Computed values

Crystal & System & Method & Remark & Lower limit of log10 r_uptake(Cu(111)) − log10 r_uptake(AlN) at 150 °C & Lower limit of log10 r_uptake(Cu(111)) − log10 r_uptake(AlN) at 250 °C & Lower limit of log10 r_uptake(Cu(111)) − log10 r_uptake(AlN) at 350 °C & Upper bound for the uptake rate on Cu(111) relative to that on AlN, as log10, at 150 °C & Upper bound for the uptake rate on Cu(111) relative to that on AlN, as log10, at 250 °C & Upper bound for the uptake rate on Cu(111) relative to that on AlN, as log10, at 350 °C \\
\hline
bare Cu(111) versus AlN(0001), with NH2 on three in four of the top Al atoms and NH3 on the rest & initial uptake of HfCl4 after the inhibitor 3-hexyne (100 Pa; a full layer wherever it stays), precursor at 10 Pa & transition-state theory on rev-vdW-DF2//r2SCAN+rVV10 (no better than guessing on published processes) & this method missed its lab check on sticking probabilities; first steps on ideal surfaces, not a film's selectivity; the limits are for a further step that takes 1 s or no time; this approach missed its lab check on selectivity; uptake on Cu(111) is rough & -8.0 & -12.0 & -8.9 & 0.8 & -0.9 & 2.1 \\